Simulation summary

According to transition-state theory on rev-vdW-DF2//r2SCAN+rVV10, the reaction Ru(tmm)(CO)3 → Ru(tmm)(CO)2* + CO* (Ru(tmm)(CO)3 = tricarbonyl(trimethylenemethane)ruthenium) at a full inhibitor layer of acetylacetone (enol) (bound by Hacac → C5H7O2* + ½ H2; 2.7 per nm²), less one molecule per cell, on clean (111) surface of copper (1.48 nm² surface unit cell, gas-phase pressure of 10 Pa) (remark: not checked against measurements; an unconfirmed saddle; the inhibitors move aside, over an unknown barrier; with estimated vibrations) has a log10 kr (reverse reaction, kr in s⁻¹) at 250 °C of 3.2 and a log10 of the forward rate per site in s⁻¹ at 250 °C, ignoring the reverse reaction of -1.6.

According to transition-state theory on optB88-vdW//r2SCAN+rVV10, Co(CO)3(NO) adsorbed on a full inhibitor layer of (dimethylamino)trimethylsilane (bound by SiMe3(NMe2) + H* → SiC3H9* + C2H7N; 0.7 per nm²) on methylated a-SiO2 slab modeling SiOCH, bearing 2.8 Si-CH3 groups and 1.4 OH groups per nm² (1.45 nm² supercell) (remark: not checked against measurements; one patch of a glass that a learned potential made; the slab may have a lower form; with estimated vibrations) has an Arrhenius activation energy Ea,des for desorption of the intact molecule, T = 250 °C of 0.62 eV, a log10 of the rate constant for non-dissociative desorption in s⁻¹ at 150 °C of 9.4, a log10 of the rate constant for non-dissociative desorption in s⁻¹ at 250 °C of 10.8 and a log10 of the rate constant for non-dissociative desorption in s⁻¹ at 350 °C of 11.7.

At the optB88-vdW//r2SCAN+rVV10 level, the reaction [C3H7O]* + MoCl5 → Cl* + [C3H7O]MoCl4 at a full inhibitor layer of isopropanol (bound by iPrOH → C3H7O* + ½ H2; 5.0 per nm²) on clean TiN(100) (1.78 nm² supercell) (remark: not checked against measurements; from a constrained structure, not a true saddle; the adsorbed precursor is ionized, so this holds only at about one per cell) shows an activation energy from the adsorbed state of 2.99 eV.

At the ωB97M-V//r2SCAN+rVV10 level, the reaction [C6H7N]* + HfCl4 → [C6H7N]·HfCl4* at a full inhibitor layer of aniline (bound by aniline → C6H6N* + H*; 1.7 per nm²) on amorphous HfO2 with no terminating surface groups (1.19 nm² supercell) (remark: not checked against measurements; an unconfirmed saddle; one patch of a glass that a learned potential made) shows an ETS − E(separated reactants) of -0.98 eV and an activation energy from the adsorbed state of 1.77 eV.